r2SCAN+rVV10 run on RhPt₂ (Immm) finished: computed bandgap = 0.00 eV
r²SCAN run on BaSrV4N8 (P-31m) finished: formation energy per atom = -1.19 eV/atom